Computed values

compound  space group  method  result
Al2HfO5  Cmcm  r²SCAN  volume 11.0 Å³/atom
CaPtO3  Cmcm  r²SCAN + spin-orbit coupling  ratio of electrical conductivity to relaxation time at 900 K without doping 0.00075 ×10¹⁸ per Ω m s